{"formula": "HfNb2Zn6", "sg": "R-3m", "xc": "r2SCAN", "cell volume per atom [A^3/atom]": 15.6}
{"formula": "Cs2PaI6", "sg": "Fm-3m", "xc": "r2SCAN+rVV10", "cell volume per atom [A^3/atom]": 46.5}
{"formula": "Y4IrSe2", "sg": "Cmcm", "xc": "r2SCAN+rVV10", "cell volume per atom [A^3/atom]": 25.2}
{"formula": "K2ZnI4", "sg": "P2_1", "xc": "r2SCAN+rVV10", "cell volume per atom [A^3/atom]": 39.8}
{"formula": "Sr2AuZn3Sn4", "sg": "P-4m2", "xc": "r2SCAN", "cell volume per atom [A^3/atom]": 24.6}
{"formula": "Sc2Mg", "sg": "P-3m1", "xc": "r2SCAN", "cell volume per atom [A^3/atom]": 24.4}
{"formula": "Dy3NiAlS7", "sg": "P6_3", "xc": "r2SCAN", "cell volume per atom [A^3/atom]": 20.2}
{"formula": "K4Sc3PaS8", "sg": "R-3m", "xc": "r2SCAN", "cell volume per atom [A^3/atom]": 24.0}
{"formula": "Ba3Cu", "sg": "Cmcm", "xc": "r2SCAN+rVV10", "cell volume per atom [A^3/atom]": 47.0}
{"formula": "CsCe2Te6", "sg": "Amm2", "xc": "r2SCAN+rVV10", "cell volume per atom [A^3/atom]": 37.5}
{"formula": "La4YMg", "sg": "P4/mmm", "xc": "r2SCAN", "cell volume per atom [A^3/atom]": 35.3}
{"formula": "ScVSn", "sg": "P4/nmm", "xc": "r2SCAN", "cell volume per atom [A^3/atom]": 20.6}